Calculated properties

HSE06 run on zinc-blende GaAs (F-43m), interstitial Pt, net spin 1 μB at charge +1 and 0 μB at charge 0 (remark: from an extrapolated curve; such values missed their lab check) finished: relaxation energy (charge +1, from the geometry of charge 0) = 0.18 eV, Huang Rhys factor (charge +1, from the geometry of charge 0) = 18
HISS run on 3C-SiC (F-43m), Si self-interstitial, N↑ − N↓ equivalent to 1 μB at q = +3 and 2 μB at q = +2 (remark: the spin is unsure; depends on the cell's size; such values missed their lab check) finished: relaxation energy (charge +3, from the geometry of charge +2) = 0.14 eV, Huang Rhys factor (charge +3, from the geometry of charge +2) = 1.6, effective phonon energy (charge +3, along the +3/+2 configuration coordinate) = 65 meV, relaxation energy (charge +2, from the geometry of charge +3) = 0.13 eV, Huang Rhys factor (charge +2, from the geometry of charge +3) = 1.5, effective phonon energy (charge +2, along the +3/+2 configuration coordinate) = 56 meV
r²SCAN run on α-Al2O3, substitutional Cu on the Al site, N↑ − N↓ equivalent to 1 μB at q = +1 and 2 μB at q = 0 (remark: from an extrapolated curve; such values missed their lab check) finished: relaxation energy (charge +1, from the geometry of charge 0) = 0.69 eV, Huang Rhys factor (charge +1, from the geometry of charge 0) = 8.8
HISS run on monoclinic ZrO2, C interstitial, net magnetization 0 μB (q = 0), 1 μB (q = -1), metastable geometry for q = 0 (remark: one charge is never the lowest (negative U); a lower electronic state was found; such values missed their lab check) finished: relaxation energy (charge 0, from the geometry of charge -1) = 1.63 eV, Huang Rhys factor (charge 0, from the geometry of charge -1) = 41, effective phonon energy (charge 0, along the 0/-1 configuration coordinate) = 36 meV, relaxation energy (charge -1, from the geometry of charge 0) = 1.49 eV, Huang Rhys factor (charge -1, from the geometry of charge 0) = 33, effective phonon energy (charge -1, along the 0/-1 configuration coordinate) = 41 meV
r²SCAN run on HfZrO4 (Pc), substitutional Sr on the Hf site, N↑ − N↓ equivalent to 1 μB at q = +1 and 0 μB at q = 0 (remark: the same atoms are lower as another defect; from an extrapolated curve; such values missed their lab check) finished: relaxation energy (charge +1, from the geometry of charge 0) = 0.80 eV, Huang Rhys factor (charge +1, from the geometry of charge 0) = 22
r²SCAN run on c-Si, Li–Pt complex (Li_i–Pt_Si), N↑ − N↓ equivalent to 1 μB at q = 0 and 2 μB at q = -1 (remark: the spin is unsure; such values missed their lab check) finished: relaxation energy (charge 0, from the geometry of charge -1) = 0.08 eV, Huang Rhys factor (charge 0, from the geometry of charge -1) = 4.1, effective phonon energy (charge 0, along the 0/-1 configuration coordinate) = 19 meV, relaxation energy (charge -1, from the geometry of charge 0) = 0.09 eV, Huang Rhys factor (charge -1, from the geometry of charge 0) = 4.9, effective phonon energy (charge -1, along the 0/-1 configuration coordinate) = 18 meV